{"compound": "Hf6Zn4InPb", "space_group": "I4/mmm, #139", "system": "(001) in-plane biaxial strain of +3%, no out-of-plane cell relaxation", "method": "HSE06 hybrid DFT", "D(E) averaged from about 0.4 eV below to about 0.4 eV above EF [states/eV per atom]": 0.600, "strain energy per atom [meV atom⁻¹]": 24.67, "average of the two in-plane principal stresses (tension taken as positive) [GPa]": 6.347}
{"compound": "W4Se6TeS", "space_group": "P1, #1", "method": "r2SCAN+D3(BJ)-ATM", "D(E) averaged from about 0.4 eV below to about 0.4 eV above EF [states/eV per atom]": 0.213}
{"compound": "Nb2MoReSe8", "space_group": "P3m1, #156", "system": "ε_biax = -1% in the (0001) plane", "method": "rVV10", "D(E) averaged from about 0.4 eV below to about 0.4 eV above EF [states/eV per atom]": 0.582, "strain energy per atom [meV atom⁻¹]": 2.670, "average of the two in-plane principal stresses (tension taken as positive) [GPa]": -1.768}
{"compound": "Au3Ag6Sn2Bi", "space_group": "P3m1, #156", "system": "constrained to the Ni3Ag6Sn2Bi lattice", "method": "HSE06 hybrid DFT", "D(E) averaged from about 0.4 eV below to about 0.4 eV above EF [states/eV per atom]": 0.240}
{"compound": "SrMg2Ir4Si4", "space_group": "I-42m, #121", "system": "under an applied pressure of 7.5 GPa", "method": "HSE06 hybrid DFT", "D(E) averaged from about 0.4 eV below to about 0.4 eV above EF [states/eV per atom]": 0.311}
{"compound": "MnNi2Sb", "space_group": "P4/mmm, #123", "system": "constrained to the MnNi2As lattice", "method": "SOGGA11", "D(E) averaged from about 0.4 eV below to about 0.4 eV above EF [states/eV per atom]": 0.714, "highest spin magnetic moment among all atomic sites [Bohr magnetons]": 2.601}
{"compound": "ZrScTi2Ni8Al4", "space_group": "I4/mmm, #139", "method": "mBEEF", "D(E) averaged from about 0.4 eV below to about 0.4 eV above EF [states/eV per atom]": 0.666}
{"compound": "TaPt4SSe9", "space_group": "P3m1, #156", "method": "HSE06 hybrid DFT", "D(E) averaged from about 0.4 eV below to about 0.4 eV above EF [states/eV per atom]": 0.117}
{"compound": "Au3AgIn3Bi2", "space_group": "C222_1, #20", "method": "BLYP", "D(E) averaged from about 0.4 eV below to about 0.4 eV above EF [states/eV per atom]": 0.371}
{"compound": "Mo5Ge3", "space_group": "I4/mcm, #140", "system": "under uniaxial strain of -0.75% in the [110] direction", "method": "DFT (PBEsol)", "D(E) averaged from about 0.4 eV below to about 0.4 eV above EF [states/eV per atom]": 0.676, "strain energy per atom [meV atom⁻¹]": 0.853, "axial stress under uniaxial loading (tensile positive) [GPa]": -2.454}
{"compound": "LaCu3O4", "space_group": "Pm-3n, #223", "system": "under an applied pressure of 4 GPa", "method": "r2SCAN meta-GGA", "D(E) averaged from about 0.4 eV below to about 0.4 eV above EF [states/eV per atom]": 0.398}
{"compound": "SrGaP2O8", "space_group": "C2/m", "method": "DFT (PBEsol)", "D(E) averaged from about 0.4 eV below to about 0.4 eV above EF [states/eV per atom]": 0.632}
{"compound": "CaPdGa", "space_group": "P2_1/c, #14", "method": "r2SCAN+D3(BJ)-ATM", "D(E) averaged from about 0.4 eV below to about 0.4 eV above EF [states/eV per atom]": 0.379}
{"compound": "Pt6Pd5Si", "space_group": "Cmmm", "method": "HISS", "D(E) averaged from about 0.4 eV below to about 0.4 eV above EF [states/eV per atom]": 0.727}
{"compound": "Mg2Cu3ZnO6", "space_group": "Pm, #6", "method": "DFT-LDA", "remark": "doubtful: a missing or small moment may come from starting with too little spin, or none", "D(E) averaged from about 0.4 eV below to about 0.4 eV above EF [states/eV per atom]": 0.287}
{"compound": "SrMoW5S8", "space_group": "P1, #1", "system": "under an applied pressure of 10 GPa", "method": "r2SCAN meta-GGA", "D(E) averaged from about 0.4 eV below to about 0.4 eV above EF [states/eV per atom]": 0.448}